Simulation summary

Crystal	System	Method	Remark	¹¹⁵In NQCC (C_Q) [MHz]
amorphous InGaZnO4 (cooled at 270 K/ps)	In atom (bonded to 5 O at 2.04 to 2.34 Å), defect-free, quenched sample 5	r2SCAN with semicore states	such values missed their lab check, which had only other elements; a learned potential made the glass; the sign means little, as η is near 1	-313